Computed values

rhombohedral cadmium hafnate (CdHfO3) (#148), (0001) surface, on: cation by r²SCAN => adsorption energy for H2O bound to a cationic metal or metalloid centre -0.84 eV, adsorption energy for NH3 bound to a cationic metal or metalloid centre -0.99 eV, ΔΔE_ads(H2O − NH3) at a metal/metalloid ion site 0.15 eV
triclinic MnCuO3 (#2), (0 0 1) surface, on: cation by r²SCAN+U => adsorption energy for H2O bound to a cationic metal or metalloid centre -0.89 eV, adsorption energy for NH3 bound to a cationic metal or metalloid centre -1.20 eV, ΔΔE_ads(H2O − NH3) at a metal/metalloid ion site 0.31 eV
Y2HgMn4Te4O24 (P-1), (001) surface, on: cation by r²SCAN+U => adsorption energy for H2O bound to a cationic metal or metalloid centre -1.27 eV, adsorption energy for NH3 bound to a cationic metal or metalloid centre -2.01 eV, ΔΔE_ads(H2O − NH3) at a metal/metalloid ion site 0.74 eV
tetragonal aluminum vanadate (AlVO4) (#82), (1 1 2) surface, on: cation by r²SCAN+U => adsorption energy for H2O bound to a cationic metal or metalloid centre -1.88 eV, adsorption energy for NH3 bound to a cationic metal or metalloid centre -2.10 eV, ΔΔE_ads(H2O − NH3) at a metal/metalloid ion site 0.23 eV
tetragonal zinc chromate (ZnCrO4) (#82), (1 0 0) surface by r²SCAN => adsorption energy for H2O bound to a cationic metal or metalloid centre -1.07 eV, adsorption energy for NH3 bound to a cationic metal or metalloid centre -1.50 eV, ΔΔE_ads(H2O − NH3) at a metal/metalloid ion site 0.43 eV
tetragonal iron(III) tantalate (FeTaO4) (#109), (1 1 0) surface, on: cation by r²SCAN+U => adsorption energy for H2O bound to a cationic metal or metalloid centre -1.57 eV, adsorption energy for NH3 bound to a cationic metal or metalloid centre -1.62 eV, ΔΔE_ads(H2O − NH3) at a metal/metalloid ion site 0.05 eV
tetragonal silver perrhenate (AgReO4) (#88), (1 1 2) surface, on: cation by r²SCAN => adsorption energy for H2O bound to a cationic metal or metalloid centre -0.71 eV, adsorption energy for NH3 bound to a cationic metal or metalloid centre -0.88 eV, ΔΔE_ads(H2O − NH3) at a metal/metalloid ion site 0.16 eV
orthorhombic nickel rhodite (NiRh2O4) (#74), (0 0 1) surface, on: cation by r²SCAN+U => adsorption energy for H2O bound to a cationic metal or metalloid centre -1.33 eV, adsorption energy for NH3 bound to a cationic metal or metalloid centre -1.78 eV, ΔΔE_ads(H2O − NH3) at a metal/metalloid ion site 0.45 eV
monoclinic Ti8NiO18 (#12), (0 0 1) surface, on: cation by r²SCAN => adsorption energy for H2O bound to a cationic metal or metalloid centre -1.09 eV, adsorption energy for NH3 bound to a cationic metal or metalloid centre -1.74 eV, ΔΔE_ads(H2O − NH3) at a metal/metalloid ion site 0.66 eV
tetragonal titanium dioxide (TiO2) (#139), (1 1 0) surface, on: cation by r²SCAN+U (remark: with the H2O split) => adsorption energy for H2O bound to a cationic metal or metalloid centre -1.75 eV, ΔΔE_ads(H2O − NH3) at a metal/metalloid ion site -0.62 eV
spinel zinc ferrite (#227), (1 0 0) surface, on: cation by r²SCAN+U => adsorption energy for H2O bound to a cationic metal or metalloid centre -1.27 eV, adsorption energy for NH3 bound to a cationic metal or metalloid centre -1.31 eV, ΔΔE_ads(H2O − NH3) at a metal/metalloid ion site 0.04 eV
monoclinic MnCaSiO5 (#15), (1 0 0) surface, on: cation by r²SCAN => adsorption energy for H2O bound to a cationic metal or metalloid centre -0.92 eV, adsorption energy for NH3 bound to a cationic metal or metalloid centre -1.32 eV, ΔΔE_ads(H2O − NH3) at a metal/metalloid ion site 0.40 eV
monoclinic Fe7CuSi4O16 (#7), (0 1 0) surface, on: cation by r²SCAN+U => adsorption energy for H2O bound to a cationic metal or metalloid centre -0.97 eV, adsorption energy for NH3 bound to a cationic metal or metalloid centre -1.24 eV, ΔΔE_ads(H2O − NH3) at a metal/metalloid ion site 0.27 eV
Mo9O26 (P2/c), (010) surface by r²SCAN+U => adsorption energy for H2O bound to a cationic metal or metalloid centre -0.78 eV, adsorption energy for CO bound to a cationic metal or metalloid centre -0.34 eV, ΔΔE_ads(CO − H2O) at a metal/metalloid ion site 0.44 eV
Sr6PtTi5O18 (C2/m), (103) surface, on: cation by r²SCAN => adsorption energy for H2O bound to a cationic metal or metalloid centre -1.40 eV, adsorption energy for NH3 bound to a cationic metal or metalloid centre -2.21 eV, ΔΔE_ads(H2O − NH3) at a metal/metalloid ion site 0.81 eV
Hf5Mo3O19 (P-1), (100) surface, on: cation by r²SCAN => adsorption energy for H2O bound to a cationic metal or metalloid centre -1.20 eV, adsorption energy for NH3 bound to a cationic metal or metalloid centre -1.51 eV, ΔΔE_ads(H2O − NH3) at a metal/metalloid ion site 0.30 eV